Computed values

Q: What does r²SCAN give for grain boundary diffusion of Mg in bcc Mo along the Σ3(112)[1-10] symmetric tilt boundary (remark: this method missed its lab check)?
A: The migration barrier of the pair of substitutional Mg and a vacancy on Mo sites (along [1-10]) is 1.51 eV and the migration barrier of the pair of substitutional Mg and a vacancy on Mo sites (along [11-1]) is 1.33 eV.